{"compound": "monoclinic Bi4AsO4I", "space_group": "C2/m", "system": "+1.5% [001] uniaxial strain", "method": "r²SCANh", "theoretical Eg [eV]": 0.9}
{"compound": "tetragonal cesium silver antimony bromide", "space_group": "P4/mmm", "system": "P4/mmm chemical order, 67% hetero-pairs", "method": "r2SCAN meta-GGA", "remark": "doubtful: it includes the strain energy of another functional's geometry", "energy relative to the Fm-3m ordering [meV atom⁻¹]": 24.36}
{"compound": "orthorhombic rhenium ditelluride", "space_group": "Pnma", "method": "r²SCAN+D3(BJ)", "heat of formation [eV per atom]": 0.0}
{"compound": "rhombohedral ordered In0.5Ga0.5Se0.5Te0.5", "space_group": "R3m", "system": "under biaxial strain of +3% in the (0001) plane, other dimensions fixed", "method": "DFT-LDA", "remark": "without LO-TO splitting", "ω_max(Γ) [cm^-1]": 247}
{"compound": "vanadium ditelluride", "system": "nanosheet, in-plane uniaxial ε = +1.5%, ⊥ shortest lattice translation", "method": "DFT (PBE)", "theoretical Eg [eV]": 0.0}
{"compound": "Sn3Ge4Si3", "space_group": "Cm", "method": "DFT-LDA", "heat of formation [eV per atom]": 0.1}
{"compound": "monoclinic SnNbS4", "space_group": "P2/m", "system": "-0.75% [010] uniaxial strain", "method": "PBE+D3(BJ)", "distance from S to its farthest first-shell neighbor [angstrom]": 2.633, "avg. transverse strain εT [%]": 0.170}
{"compound": "trigonal ordered NbS0.5Se0.5Te", "space_group": "P3m1", "method": "LAK", "theoretical Eg [eV]": 0.0}
{"compound": "monoclinic PdPt3Ge2Si2", "space_group": "Pm", "method": "DFT (PBEsol)", "volume per atom [Å^3/atom]": 15}
{"compound": "trigonal aluminum antimonate", "space_group": "P3121", "system": "under biaxial strain of -1.5% in the (0001) plane", "method": "DFT (PBE)", "theoretical minimum direct band gap [eV]": 2.753}
{"compound": "GeBiGaSe4", "system": "nanosheet, in the GeBiSbSe4 lattice", "method": "HSE06@PBE", "theoretical minimum direct band gap [eV]": 1.157}
{"compound": "Fe4As", "space_group": "P-43m", "method": "r2SCAN meta-GGA", "mean density of states in a window of roughly ±0.2 eV centred on EF [states/eV per atom]": 0.938, "DOS spin polarization near EF [%]": -15.53, "highest spin magnetic moment among all atomic sites [μ_B]": 2.826}
{"compound": "GST124", "system": "nanosheet", "method": "DFT-LDA", "mean in-plane stiffness (2D Young's modulus) [N/m]": 93.29}
{"compound": "In4GaAlN6", "space_group": "Cm", "system": "-2.4% uniaxial strain along [100]", "method": "DFT (PBEsol)", "CBM effective mass [m_e]": 0.08}
{"compound": "tetragonal ordered Al0.5Sc0.25In0.25N", "space_group": "I-4m2", "method": "DFT (PBEsol)", "lowest Γ-point phonon frequency excluding acoustic modes (imaginary reported as negative) [cm^-1]": -75.66}
{"compound": "NaMnBi", "space_group": "P4/nmm", "system": "+0.75% biaxial strain in the (110) plane", "method": "TASK", "net magnetization [μ_B/atom]": 0.0}